Simulation summary

1. Cd3Pb (space group R-3m): DFT (LDA) DOS within ~0.2 eV of EF 0.382 states/eV per atom, Fermi velocity averaged over the Fermi surface 9.835 10⁵ m/s
2. CsTiTeSe (space group Pmm2): DFT (LDA) DOS within ~0.2 eV of EF 0.810 states/eV per atom, Fermi velocity averaged over the Fermi surface 1.293 10⁵ m/s, DOS spin polarization near EF 87.66 %, largest local spin magnetic moment μ_spin 0.769 μB
3. PbSi (space group P63mc): RPBE (remark: doubtful) DOS within ~0.2 eV of EF 0.051 states/eV per atom
4. LiPtF6 (space group R-3), +0.5% uniaxial deformation along [0001]: AM05 DOS within ~0.2 eV of EF 0.935 states/eV per atom
5. iron diantimonide (space group Pnnm): DFT (LDA) DOS within ~0.2 eV of EF 0.932 states/eV per atom, DOS spin polarization near EF -66.60 %, largest local spin magnetic moment μ_spin 0.995 μB
6. Sn2PbSi5 (space group Pm): DFT-PBEsol DOS within ~0.2 eV of EF 0.032 states/eV per atom
7. Fe5Co4Pd (space group P4/mmm): DFT (LDA) DOS within ~0.2 eV of EF 0.855 states/eV per atom, DOS spin polarization near EF -60.14 %, largest local spin magnetic moment μ_spin 2.728 μB
8. WHfO4 (space group Cmmm): DFT-r2SCAN DOS within ~0.2 eV of EF 0.765 states/eV per atom